Compound  Symmetry  System  Method  Remark  Result
Ge₂Bi₂Te₅  No. 160  Al-on-Ge substitution (site 2 of 2), sublattice concentration 1/8  r²SCAN  -  total spin moment per cell 0.967 Bohr magnetons; highest spin moment of any atom 0.166 Bohr magnetons
NaLi2Lu3Rh3Sb3  Imm2  -  PBEsol  doubtful  direction-averaged optical dielectric constant 20.47; zero-frequency electronic refractive index (directional average) 4.524
Sr₃Pd₂As₃  No. 63  -  r2SCAN+rVV10  doubtful: it includes the strain energy of another functional's geometry  ΔEf -1.1 eV atom⁻¹
La₅Ag₄Sn(101) surface  No. 123  film thickness 14.6 Å  r²SCAN  -  N(E) within ~0.2 eV of EF 0.888 states/eV per atom
CaIrRu  No. 74  -  LDA  -  N(E) within ~0.4 eV of EF 1.213 states/eV per atom
Na₂HOBr  No. 11  neutral Br-site vacancy, vs. pure elements, 30 atoms/cell  GAM  doubtful: it includes the strain energy of another functional's geometry  formation energy E_f 3.6 eV
FeCoNi2B2  Cm  -  HISS  -  N(E) within ~0.4 eV of EF 0.173 states/eV per atom; spin polarization P close to the Fermi level 31.35 %; highest spin moment of any atom 3.036 Bohr magnetons
Ru₃CoAl₄  -  (100)-oriented film, around 8 Å thick, {110} surface in the parent cubic setting, substitutional Si on the outermost Al sites  PBEsol  -  calculated bandgap energy 0.0 eV